* a-InGaZnO4, O atom (neighbours Ga at 1.89 Å (which has 4 O), Zn at 1.98 Å (4 O), Zn at 2.07 Å (4 O), In at 2.24 Å (5 O); 3.23 Å from the defect) at an O vacancy (charge +2; the missing O was bonded to 1 In, 1 Ga and 1 Zn; nearest metals Zn at 2.0 Å, Ga at 2.3 Å, In at 2.5 Å, Ga at 3.1 Å and Ga at 3.3 Å), 1 eV line broadening, absolute energy scale set by the measured peak of ZnO: r²SCAN with half a core hole (remark: such values missed their lab check; a learned potential made the glass) O K-edge absorption onset at a cross section of 0.25 Mb 532.46 eV, O K-edge absorption centroid position in the 528–548 eV window 538.65 eV, photon energy of the 1st of 3 absorption maxima at the oxygen K edge 535.2 eV, photon energy of O K-edge absorption peak 2 of 3 537.2 eV, photon energy at the 3rd of 3 O K-edge absorption maxima 542.2 eV
* a-InGaZnO (In:Ga:Zn = 1:3:6), Ga atom (bonded to 5 O; 3.13 Å from the defect) at interstitial H (charge +1; as a hydroxyl; nearest metals Zn at 2.5 Å, Zn at 2.5 Å, Zn at 2.5 Å, In at 2.6 Å and Zn at 3.1 Å): DFT (r2SCAN) (remark: such values missed their lab check; a learned potential made the glass) ⁷¹Ga quadrupolar coupling constant C_Q -19.7 MHz, quadrupolar asymmetry 0.65
* Si2N2O [Cmc21], Al on Si's site next to a vacancy of O, charge +1, C1 symmetry, atom: the defect's Al, with 3 N as neighbours: HSE06 at r²SCAN's lattice largest wavenumber from the one-atom partial Hessian (rest of the lattice frozen) 653 cm-1
* amorphous In-Ga-Zn oxide (In:Ga:Zn = 5:1:6), Zn atom (bonded to 5 O; 3.98 Å from the defect) at an O vacancy (charge 0; the missing O was bonded to 1 In, 1 Ga and 2 Zn; nearest metals Ga at 1.5 Å, In at 2.0 Å, Zn at 2.1 Å, Zn at 2.8 Å and Zn at 2.9 Å): HSE06 on r²SCAN geometries (remark: such values missed their lab check; a learned potential made the glass) ⁶⁷Zn C_Q 16.9 MHz
* reaction Ta((CH3)3CNH)(NH2)* → Ta((CH3)3CNH)(NH)* + H* on N-terminated ε-TaN(10-11): rev-vdW-DF2 N–H distance in the transition state, breaking bond 1.42 angstrom, transition-state imaginary-mode wavenumber with immobile slab atoms, sign dropped 1302 cm-1, net adsorbate charge at the transition state from Bader analysis 0.14 e, change in forward activation energy on including zero-point energy -0.22 eV
* amorphous In-Ga-O with In:Ga = 1:1, In atom (bonded to 5 O; 3.36 Å from the defect) at interstitial H (charge -1; as a hydroxyl; nearest metals Ga at 2.5 Å, Ga at 2.5 Å, Ga at 2.5 Å, In at 2.5 Å and Ga at 3.1 Å): DFT (r2SCAN) (remark: such values missed their lab check, which had only other elements; a learned potential made the glass; metals trap two of the electrons, and in HSE06 such forms are almost never as stable as charge +1; includes a lasting rearrangement of the glass) ¹¹⁵In NQCC (C_Q) 156 MHz, quadrupolar asymmetry 0.88
* cyclo[C(C(CH2)2)CH(O)CHC(CH)CHCH]* → cyclo[C(C(CH2)2)CH(O)CHC(C)CHCH]* + H* on Ru(0001): harmonic transition-state theory on rev-vdW-DF2 (remark: this method missed its lab check on barriers) log10 kf(200 °C) in s⁻¹ 10.6, log10 kf(300 °C) in s⁻¹ 11.0, log10 kf(400 °C) in s⁻¹ 11.4, log₁₀(k_−1/s⁻¹), reverse step, per site with θ = 1 for each reacting adsorbate, T = 300 °C 8.0
* gas-phase reaction TaF4I → TaF4 + I: PBE0-D3(BJ) Ta-L bond length in the reactant (L = leaving ligand, bound through I) 2.630 angstrom, sum of Wiberg-Mayer bond orders to the leaving ligand 1.16, relaxed force constant of the dissociating bond 179 N/m, total Bader charge of the departing ligand in the reactant complex -0.39 e, vertical electronic dissociation energy (unrelaxed fragments) 354 kJ mol⁻¹
* single-layer h-BN (no substrate) with C_B next to V_N: hybrid DFT (HSE06) ground-state charge for electron chemical potential at midgap 0.00 e, maximum stable defect charge q_max 1 e, minimum stable charge state -1 e
* bare W(110) surface, (cyclopentadienyl)tris(dimethylamido)hafnium adsorbed on a full inhibitor layer of benzenethiol (bound by PhSH → C6H5* + S* + ½ H2; 2.0 per nm²), in-plane cell area 1.48 nm²: transition-state theory on optB88-vdW//r²SCAN+rVV10 (remark: not checked against measurements; with estimated vibrations) activation energy for molecular desorption from the Arrhenius equation at 250 °C 1.05 eV, lg(k_des/s⁻¹), molecular desorption, T = 150 °C 6.6, lg(k_des/s⁻¹), molecular desorption, T = 250 °C 9.0, lg(k_des/s⁻¹), molecular desorption, T = 350 °C 10.6
* MeSO3H adsorbed on bare Co(0001), 1.19 intact molecules per nm²: r²SCAN+rVV10 (remark: this method missed its lab check; at best metastable, as a reacted form is lower in r2SCAN+rVV10) electronic adsorption energy ΔE_ads, exothermic negative -0.85 eV
* MoOCl2(ads) → MoCl2(ads) + O(ads) on tetragonal MoSi2(110) (Mo/Si termination): rev-vdW-DF2 Mo–O distance in the transition state, breaking bond 2.69 angstrom, transition-state imaginary-mode wavenumber with immobile slab atoms, sign dropped 72 cm-1, net adsorbate charge at the transition state from Bader analysis -1.93 e, change in forward activation energy on including zero-point energy -0.03 eV
* beta-gallium oxide, tungsten interstitial: DFT (r2SCAN) W–O nearest-neighbour bond length for charge +6 1.78 angstrom, W–O nearest-neighbour bond length for charge +5 1.94 angstrom, W–O nearest-neighbour bond length for charge +4 1.99 angstrom, W–O nearest-neighbour bond length for charge +3 1.99 angstrom, W–O nearest-neighbour bond length for charge +2 1.99 angstrom
* gaseous AlMe3(PMe3)⁺, doublet, cation of: trimethyl(trimethylphosphine)aluminium: ωB97X-D3(BJ) shortest center-to-ligand Al-C distance 1.938 angstrom, longest Al–C distance from the central atom to a ligand 2.374 angstrom, distance between Al and P 2.416 angstrom, smallest carbon–aluminum–carbon angle 99 °, largest angle subtended at Al by two C atoms 133 °, min ∠C-Al-P 97 °
* clean Si-Co-Si trilayer-terminated CoSi2(111), Si atom (in C8H21N2Si; bonded to H and 2 N, and to Co of the surface) of reacted SiH2(NHtBu)2 (split into C8H21N2Si (on Co and Si) and H (on Co and Si)), coverage 0.91 × 10¹⁴ cm⁻²: RPBE ΔSCF on r²SCAN+rVV10 geometries (remark: not checked against measurements; other products may be lower) core-level Si 2p3/2 binding-energy shift (relative to Si bonded to 2 H and 2 N in gaseous SiH2(NHtBu)2, after adding the adsorbate-free surface's work function) -0.78 eV
* gas-phase reaction InH2(OiPr) → InH2(OH) + propene: ωB97M(2)//PBE0-D3(BJ) (remark: not checked against measurements) one-step enthalpic barrier at 298 K 253.3 kJ mol⁻¹
* tetragonal (P42/nmc) phase of HfO2 doped with B on 12.5% of cation sites, with 3.12% of the O sites vacant for charge compensation, fully relaxed, single Hf28B4O62 SQS: r²SCAN+rVV10 (remark: this method missed its lab check; the tetragonal cell is distorted, and is tetragonal only on average) energy relative to the polar orthorhombic Pca2_1 phase 68.1 meV per formula unit
* the reaction Al(CH3CH(CH2)CH3)3Cl* + ScCl2* → Al(CH3CH(CH2)CH3)2Cl* + Sc(CH3CH(CH2)CH3)Cl2* on Al/Sc-terminated Al3Sc(111): harmonic transition-state theory on RPBE//rev-vdW-DF2 (remark: the saddle is only one stage's, and another may be higher; DFT didn't follow the whole path) log10 of the site-normalized forward rate constant in s⁻¹ at unit coverages, 200 °C 8.5, log10 of the site-normalized forward rate constant in s⁻¹ at unit coverages, 300 °C 9.3, log10 of the site-normalized forward rate constant in s⁻¹ at unit coverages, 400 °C 9.8, log₁₀(k_−1/s⁻¹), reverse step, per site with θ = 1 for each reacting adsorbate, T = 300 °C 2.8
* freestanding (011)-oriented antipolar Pbca Hf0.5Zr0.5O2 thin film with a thickness of 8 cation layers, pristine surface, alternating planes of hafnium and zirconium, indexed using lattice parameters 10.0, 5.2 and 5.1 Å: r²SCAN+rVV10 (remark: not checked against measurements) surface stress σs parallel to the 7.29 Å side of the cell (+ tensile, − compressive) 5.53 N/m, surface stress f⊥ (perpendicular to the 7.29 Å cell edge, positive for tension) -0.68 N/m, magnitude of the surface stress fxy (x along the 7.29 Å cell edge) 1.70 N/m
* Si-alloyed polar Pca2₁ ZrO2 with Si on 6.25% of cation sites, ε = -1% (biaxial), (111) film, Zr30Si2O64 SQS supercell, uniform P reversal, oxygen moving across the cation planes via a Pbcm structure: DFT (r2SCAN) (remark: the same calculation in r2SCAN+rVV10 missed its lab check; real films switch at far lower fields) intrinsic coercive field from the maximum slope of the switching path, forward 30.3 MV/cm, theoretical intrinsic coercivity from the steepest slope of the polarization-reversal path, backward 18.4 MV/cm
* cubic yttrium oxide, selenium substituting for oxygen: r²SCAN with HSE06 band edges + a polaron self-interaction correction (remark: a charge may not be stable) ZPL position for electron capture by a center of charge +1 3.69 eV, dFC (electron capture, initial charge state +1) 1.18 eV, mean phonon energy ħω for electron capture at q = +1 51 meV, lower bound to the Huang-Rhys S factor for electron capture at a centre in charge state +1 23.2, classical barrier for electron capture by multiphonon emission at a center of charge +1 1.33 eV, emission linewidth at room temperature for electron capture by the +1 charge state 0.67 eV
* second intermediate in the aqueous cleavage of the Si-N bond of SiF3-NHSiH3 (a cluster model of silicon nitride) by F⁻, 1 further explicit water, etchant at 1 mol/L, associative path; at this point: adduct: B3LYP-D4/C-PCM Si(central)–N(leaving) bond length 2.013 angstrom, Si-O bond length (entering group) 1.734 angstrom, angle of the new bond relative to the bond to the leaving group 89 °
* 2H-tungsten diselenide, nitrogen substituting for selenium adjacent to niobium substituting for tungsten, 2H polytype, at the measured lattice, charge 0, Cs symmetry, atom: the defect's N, with 2 W and 1 Nb as neighbours: DFT (r2SCAN) largest eigenvalue of the on-site force-constant matrix (all other atoms held fixed) 18.4 eV/Å², on-site force constant along the intermediate principal axis (all other atoms fixed) 16.5 eV/Å², lowest eigenvalue of the single-atom Hessian (all other atoms frozen) 15.6 eV/Å²
* N on O's site in amorphous Ga-Zn oxide (Ga:Zn = 2:1), at an O site originally bonded to Ga at 1.86 Å, Ga at 1.92 Å, Ga at 2.02 Å: DFT (r2SCAN) (remark: a learned potential made the glass; not checked against measurements, and a related check on crystals missed; the RPA puts such levels lower in energy; one site in one model; includes a lasting rearrangement of the glass) Ec − ε(+1/-1) 1.26 eV
* a-InGaZnO (In:Ga:Zn = 3:1:1), Ga atom (neighbours O at 1.81, 1.85, 1.87 and 1.95 Å; nearest metal In at 2.96 Å), no defects, quench #4: HSE06 ΔSCF on r²SCAN geometries (remark: not checked against measurements; a learned potential made the glass) XPS chemical shift ΔEb of the Ga 2p level relative to its mean in the defect-free film 0.51 eV
* methylated amorphous SiO2 (a model of SiOCH), with 2.8 Si-CH3 and 1.4 OH per nm², reaction O-H* + HfCpCl3 → O-Hf(C5H5)Cl2* + HCl (HfCpCl3 = trichloro(cyclopentadienyl)hafnium), 1.45 nm² cell, gas at 10 Pa: transition-state theory on ωB97M-V//r²SCAN+rVV10 (remark: r2SCAN+rVV10 missed its lab check on sticking probabilities; one patch of a glass that a learned potential made; the slab may have a lower form) Arrhenius activation energy of the surface reaction starting from the adsorbed state at 250 °C 0.48 eV, log10 k_fwd (k_fwd in s⁻¹, adsorbed reactant) at 250 °C 8.2, decadic logarithm of the reverse reaction rate constant, k in s⁻¹, at 250 °C 8.2, log10 of the fraction of impinging molecules that react at 250 °C -3.0
* WN [Pm-3m], Cu on N's site: optB86b-vdW on r²SCAN geometries (remark: not checked against measurements) defect formation energy of dissolved Cu, chemical potentials set by bulk Cu and N2 3.48 eV
* amorphous Al2O3 film on bixbyite-phase In2O3(001), O atom (bonded to 2 Al at 1.80 to 1.93 Å and 1 In at 2.20 Å; 0.2 Å into the amorphous Al2O3 from the interface) in a stack: hybrid DFT (HSE06) (remark: one small model of the interface) net charge on O from ground-state IAO population analysis -0.89 e
* a Ge dangling bond (backed by two Ge and one O) near the interface of GeO2 on Ge(001), 0.9 Å into the Ge from interface 1, total charge +1, reaction: Ge-H + H in a bond of the channel → bare Ge + H2: HISS (remark: one path at one site in one model; not checked against measurements) initial-state energy EIS referenced to an isolated neutral DB, H2(g) and a hole at the germanium valence band edge -0.03 eV, relative energy of the final state (zero = isolated neutral dangling bond + H2 gas + hole at EV of Ge) 0.08 eV
* native oxide of molybdenum, modeled as amorphous MoO3 with 4.1 OH per nm², reaction OH* + BuPO3H2 → O2P(OH)Bu* + H2O (BuPO3H2 = butylphosphonic acid), 10 Pa gas pressure, 1.46 nm² cell: transition-state theory on HSE06-D3(BJ)//r²SCAN+rVV10 (remark: r2SCAN+rVV10 missed its lab check on sticking probabilities; a higher saddle may lie on the way; no saddle was found; one patch of a glass that a learned potential made; the path is probably at a poor site) log10 of the net rate per site in s⁻¹ at 150 °C, ignoring competing reactions 1.1, log10 of the net rate per site in s⁻¹ at 250 °C, ignoring competing reactions 3.6, log10 of the net rate per site in s⁻¹ at 350 °C, ignoring competing reactions 3.2, log10 of the net rate per site in s⁻¹ at 450 °C, ignoring competing reactions 2.8
* a-InGaZnO (In:Ga:Zn = 2:1:2), In atom (bonded to 5 O; 2.62 Å from the defect) at an O vacancy holding two H (charge +2; as one H on metal and a hydroxyl; the missing O was bonded to 1 In, 1 Ga and 2 Zn; nearest metals Zn at 1.8 Å, Zn at 2.0 Å, Ga at 2.2 Å, In at 2.9 Å and Zn at 3.3 Å): DFT (r2SCAN) (remark: not checked against measurements; a learned potential made the glass; without the cell's charged background, about 0.2 eV higher per unit of positive charge; with the core hole its sign may differ) In 1s binding energy shift without final-state effects, relative to the In average in the defect-free film 0.74 eV, initial-state chemical shift of the In 1s XPS binding energy from the same atom's defect-free value 0.53 eV
* SnCl4 adsorbed on Si(100)-(2×1), with one H on each dimer atom, coverage 0.85 per nm², intact: r²SCAN+rVV10 (remark: at best metastable, as a reacted form is lower in r2SCAN+rVV10) deformation energy of the substrate 0.02 eV, E(adsorbate in adsorbed geometry) − E(relaxed free adsorbate) 0.01 eV, adsorbate-surface interaction energy E_int at the adsorbed geometry -0.41 eV, ΔEc,nl on adsorption (nonlocal dispersion term) -0.33 eV, change in zero-point vibrational energy on adsorption 0.01 eV, highest harmonic ν̃ of the adsorbate 394 cm-1